monoclinic ordered Ga0.125Al0.875N (Cm), sulfur substituting for nitrogen (S_N), chemically ordered alloy, 4b site, 4 Al neighbors, mean bond length 1.89 Å | DD-RSH-CAM (remark: a lower state may be missing; a less sure level; may be too shallow; this method missed its lab check) | E(1+/0) - E_VBM 5.76 eV | E_CBM - E(1+/0) 0.22 eV